DFT results

| Compound | System | Theory | Remark | Theoretical bandgap (counting any defect levels) [eV] |
|---|---|---|---|---|
| wurtzite-type Al$_{0.67}$Sc$_{0.33}$N with indium substituted on 12.5% of the cation sites | stress-free, one quasi-random Al26Sc16In6N48 cell | r2SCAN+rVV10 | the same calculation in HSE06 missed its lab check | 3.35 |